Calculated properties

Formula & Space group & Theory & Result \\
\hline
KNa2PO2S2 & C2 & r2SCAN shifted to the HSE06 gap & E$_{onset}$ (direct absorption, α = 1/μm) 5.24 eV; calculated absorption edge offset above E$_{g}$ 0.61 eV; E$_{onset}$ (direct absorption, α = 10/μm) 6.00 eV; absorption coefficient at 589 nm from direct transitions 0.00 per μm; theoretical maximum power conversion efficiency of a 0.5 μm thick solar cell from direct absorption 0.0 % \\
Y3Mo2N6 & I4/mmm & DFT-r2SCAN & unscreened Drude plasma frequency ħω_p 3.95 eV; smallest eigenvalue of the unscreened plasma frequency tensor 1.47 eV; position of the lowest plasmon resonance 13.54 eV; solar absorptance α$_{s}$ (opaque) 54 %; visible light transmittance of a 10 nm film 63 %; hyperbolic bandwidth 0.00 eV \\
La2ZnNiO6 & C2/m & r2SCAN+U & VB1–VB2 splitting 0.00 eV \\
YAgAuIn & F-43m, No. 216 & DFT-r2SCAN & bulk modulus 95 GPa \\
Rb$_{2}$CuVTe$_{4}$ & Fddd, No. 70 & r2SCAN+rVV10 & Cu NQCC (absolute value) 3.74 MHz; highest-frequency Cu NQR line 1.94 MHz; EFG tensor eigenvalue V$_{zz}$ for V 0.65 ×10²¹ V/m²; η$_{Q}$(V) 0.50; V NQCC (absolute value) 0.822 MHz; highest-frequency V NQR line 0.171 MHz \\
Sr$_{2}$ZrVO$_{6}$ & P2$_{1}$/c, No. 14 & r2SCAN+U & fully spin-polarised energy range at the top of the valence band 1.40 eV; energy of the other spin channel's band edge above the conduction band minimum 0.62 eV \\
pyrite-type SnN$_{2}$ & - & DFT-r2SCAN & energy above the convex hull 358 meV atom⁻¹; cohesive energy 3.93 eV per atom; D$_{calc}$ 7.40 g/cm3; SOC-corrected formation energy 0.353 eV per atom \\
Cs2Rb3AgCl6 & C2/m & DFT-HSE06 & calculated bandgap 4.7 eV \\